Calculated properties

Task: estimate the r²SCAN result for C at the asymmetric 35.4° grain boundary (1 -4 1)/(-11 -4 5) (Σ27) in bcc Mo (lowest arrangement found, 1.58 solute atoms per nm²) (remark: the solute changed the boundary's structure).
Answer: nearest-neighbor C-Mo distance (shortest) 2.06 angstrom, mean Bader charge on solute C -1.52 e and mean volume of the Voronoi polyhedra centred on solute carbon atoms 10.5 Å^3